DFT results

the gas-phase reaction PH2(SiMe3) → PH2 + SiMe3 by PBE0-D3(BJ) => P-Si distance to the leaving ligand in the reactant 2.267 Å, total Wiberg-Mayer bond order to the leaving ligand 0.95, relaxed force constant of the bond that breaks 181 N/m, Bader charge on the leaving ligand in the reactant 0.61 e, electronic dissociation energy to unrelaxed fragments 318 kJ/mol